formula & symmetry & functional & shear modulus μ [GPa] & Young's modulus (Y) [GPa] & measured \\
\hline
CoTaSi & F$\bar{4}$3m & DFT (r2SCAN) & 126 & 317 & - \\
TiAl$_{2}$O$_{5}$ & C2/c & DFT (r2SCAN) & 129 & 326 & TiAl2O5 (Cmcm): Young's modulus = 17 GPa (ceramic) \\
Hf$_{3}$NiS$_{6}$ & P31m & DFT (r2SCAN) & 42 & 103 & - \\
Sc2TaC2Br & P-3m1 & DFT (r2SCAN) & 86 & 213 & - \\
Cd$_{5}$Mg$_{3}$O$_{8}$ & R$\bar{3}$m & DFT (r2SCAN) & 68 & 178 & - \\
NiSmGe & Pnma & DFT (r2SCAN) & 53 & 135 & - \\
AlInO$_{3}$ & R3c & DFT (r2SCAN) & 108 & 273 & - \\
Cu2Nb3O10 & P21/c & DFT (r2SCAN) & 72 & 191 & - \\
LaAc2V2N6 & I4/mmm & DFT (r2SCAN) & 77 & 198 & - \\
Hg$_{2}$AgCsSi$_{2}$Te$_{6}$ & P$\bar{1}$ & r2SCAN+rVV10 & 6 & 16 & - \\
HfMg$_{4}$O$_{6}$ & C2 & DFT (r2SCAN) & 100 & 243 & - \\
cubic MnSrO$_{3}$ & - & DFT (r2SCAN) & 127 & 313 & - \\
BeHg$_3$Se$_5$Zn & P1, triclinic & r2SCAN+rVV10 & 21 & 57 & - \\
IrBaAs$_{2}$ & C2/m & DFT (r2SCAN) & 30 & 79 & - \\
Ir$_{3}$Pb$_{3}$O$_{11}$ & Pn$\bar{3}$ & DFT (r2SCAN) & 52 & 138 & - \\
Ti$_{4}$C$_{3}$Cl & P6$_{3}$/mmc & DFT (r2SCAN) & 97 & 243 & - \\
LuBi2ScO8 & C2/c & DFT (r2SCAN) & 63 & 161 & - \\
AlNdSrBaSe$_{5}$ & Fmmm & DFT (r2SCAN) & 31 & 77 & - \\
Pt$_{8}$Ge & I4/mmm & DFT (r2SCAN) & 49 & 139 & - \\
Sc$_{3}$LuO$_{6}$ & R3 & DFT (r2SCAN) & 85 & 220 & - \\
AlNiTi & Imma & DFT (r2SCAN) & 100 & 245 & - \\
Al$_{3}$Fe$_{4}$ & I4/mmm & DFT (r2SCAN) & 74 & 190 & - \\
CuKTe & P6$_{3}$/mmc & DFT (r2SCAN) & 21 & 52 & - \\
Cu4Nb4Mo3Se14 & R-3 & r2SCAN+rVV10 & 42 & 106 & - \\
PtNi$_{5}$TaTe$_{2}$ & C2/m & DFT (r2SCAN) & 43 & 114 & - \\
CoThGe$_{2}$ & Immm & DFT (r2SCAN) & 63 & 163 & - \\
Dy$_{2}$CF$_{2}$ & P4/nmm & r2SCAN+rVV10 & 66 & 167 & - \\
ZrHfN$_{2}$ & P6$_{3}$/mmc & DFT (r2SCAN) & 175 & 431 & - \\
Rh$_{2}$Ni$_{9}$O$_{12}$ & C2/m & r2SCAN+U & 96 & 248 & - \\
Bi$_{3}$Rh$_{2}$Sr$_{3}$ & Cmcm & r2SCAN+rVV10 & 28 & 72 & - \\
Ge2SeS3 & P42/nmc & r2SCAN+rVV10 & 12 & 30 & - \\
Hg$_{2}$Fe$_{3}$Ti$_{4}$ & I4/mmm & DFT (r2SCAN) & 31 & 84 & - \\